DFT results

Task: estimate the r²SCAN+rVV10 result for triclinic Sc6CuBr10 (#2).
Answer: Vzz(Cu) 0.44 ×10²¹ V/m², EFG asymmetry (Cu) 0.76, abs(CQ) for Cu 2.33 MHz and highest Cu NQR frequency 1.27 MHz

Task: estimate the r²SCAN+U result for Sr2Cr2O7 (C2/m).
Answer: Vzz(Sr) 6.19 ×10²¹ V/m², EFG asymmetry (Sr) 0.59, abs(CQ) for Sr 45.6 MHz, highest Sr NQR frequency 7.39 MHz, Vzz(Cr) 3.80 ×10²¹ V/m² and EFG asymmetry (Cr) 0.92

Task: estimate the r²SCAN+rVV10 result for Tl3YbSe3 (P21/m).
Answer: nearest-neighbour Yb–Se distance 2.82 angstrom and nearest-neighbour Tl–Se distance 3.00 angstrom

Q: What does DFT-r2SCAN give for Y2NiPtAl4 (Amm2)?
A: The formation enthalpy is -0.87 eV/atom.

As measured, WO3 (P21/c) has a smallest direct gap of 3.5 eV (direct optical gap, photoelectrochemical) and a band gap of 2.6 eV.
Task: estimate the DFT-HSE06 result for monoclinic WO3 (#6).
Answer: calculated Eg^dir 4.07 eV, calculated Eg^SOC 3.93 eV and calculated lowest direct bandgap including spin-orbit interaction 3.96 eV

Q: What does DFT-r2SCAN give for orthorhombic BiNi2Y6 (#71)?
A: The formation enthalpy is -0.39 eV/atom.

Task: estimate the r²SCAN+rVV10 result for trigonal NbBS (#164).
Answer: CIELAB lightness L* 71, a* -1, CIELAB b* 1 and CIELAB chroma C* 2

Task: estimate the DFT-r2SCAN result for orthorhombic CoHf3B7 (#63).
Answer: partial DOS of Hf 5d states at EF per eV and Hf atom 0.37, partial DOS of Co 3d states at EF per eV and Co atom 0.97 and partial DOS of B 2p states at EF per eV and B atom 0.10